Simulation summary

Compound, System, Method, Remark, Only stable charge state within the gap of amorphous In3GaZn2O8 [e]
an O vacancy near the interface of amorphous Al2O3 on amorphous In3GaZn2O8, "6.7 Å into the amorphous In3GaZn2O8 from interface 2, at a site bonded to 4 In", HSE06 hybrid DFT, one site in one model; shallow levels aren't counted; the defect moves or rebonds away from this site; a lower structure may be missing, 2